Simulation summary

| Formula | Symmetry | Method | Calculated lowest direct energy gap at the G0W0 level including spin–orbit interaction [eV] | Calculated G0W0+SOC direct–fundamental gap difference [eV] |
|---|---|---|---|---|
| CaMgTe2 | P-3m1 | G0W0 from r2SCAN (with r2SCAN's spin-orbit coupling added) | 3.72 | 1.05 |
| Ca4LiNaO2Sb2 | Pmm2 | G0W0 from r2SCAN (with r2SCAN's spin-orbit coupling added) | 2.07 | 0.00 |
| BeCd2HgTe4 | P-4m2 | G0W0 from r2SCAN (with r2SCAN's spin-orbit coupling added) | 1.30 | 0.00 |
| Ga2GeTe | Pmn2_1 | G0W0 from r2SCAN (with r2SCAN's spin-orbit coupling added) | 0.44 | 0.00 |
| BeO3Zn2 | Cmc2_1 | G0W0 from r2SCAN (with r2SCAN's spin-orbit coupling added) | 4.66 | 0.00 |
| AsSr | P-62m | G0W0 from r2SCAN (with r2SCAN's spin-orbit coupling added) | 1.93 | 0.82 |
| radium dibromide | Fm-3m | G0W0 from r2SCAN (with r2SCAN's spin-orbit coupling added) | 6.72 | 0.00 |
| Be4O7Se | F-43m | G0W0 from r2SCAN (with r2SCAN's spin-orbit coupling added) | 3.05 | 0.00 |
| HfNbONS2 | R3m | G0W0 from r2SCAN (with r2SCAN's spin-orbit coupling added) | 1.81 | 0.19 |
| Ra2HfTiO6 | Fm-3m | G0W0 from r2SCAN (with r2SCAN's spin-orbit coupling added) | 4.13 | 0.00 |
| silicon ditelluride | Ibam | G0W0 from r2SCAN (with r2SCAN's spin-orbit coupling added) | 1.68 | 0.07 |
| K2Hg2Sb2Te5Se | Pmn21 | G0W0 from r2SCAN (with r2SCAN's spin-orbit coupling added) | 1.61 | 0.00 |
| zincblende germanium carbide | F-43m | G0W0 from r2SCAN (with r2SCAN's spin-orbit coupling added) | 4.61 | 2.05 |
| AsIn2PSr | P6_3mc | G0W0 from r2SCAN (with r2SCAN's spin-orbit coupling added) | 0.75 | 0.00 |
| ordered In2Te3.5Se1.5 | Pm | G0W0 from r2SCAN (with r2SCAN's spin-orbit coupling added) | 1.81 | 0.04 |
| Heusler Ru2SnTi | Fm-3m | G0W0 from r2SCAN (with r2SCAN's spin-orbit coupling added) | 0.27 | 0.16 |
| rhombohedral bismuth iodide | R-3 | G0W0 from r2SCAN (with r2SCAN's spin-orbit coupling added) | 2.45 | 0.05 |
| Mo2S4Se2Si | C2/m | G0W0 from r2SCAN (with r2SCAN's spin-orbit coupling added) | 1.06 | 0.00 |
| LaSSe | P2_1/c | G0W0 from r2SCAN (with r2SCAN's spin-orbit coupling added) | 1.83 | 1.34 |
| CuAu-ordered Ga0.5Al0.5N | P-4m2 | G0W0 from r2SCAN (with r2SCAN's spin-orbit coupling added) | 4.67 | 0.00 |
| Ca3HfLaO14Ta3 | R-3m | G0W0 from r2SCAN (with r2SCAN's spin-orbit coupling added) | 4.88 | 0.00 |
| S5Se3Si2Sn4 | P1 | G0W0 from r2SCAN (with r2SCAN's spin-orbit coupling added) | 2.54 | 0.09 |
| Bi2Mg4O9 | P-3c1 | G0W0 from r2SCAN (with r2SCAN's spin-orbit coupling added) | 3.40 | 0.04 |
| NaBiS2 | R-3m | G0W0 from r2SCAN (with r2SCAN's spin-orbit coupling added) | 1.85 | 0.14 |